compound; symmetry; functional; magnetic moment [μB per atom]
GaVO₄; P3₁21; r²SCAN+U; 0.00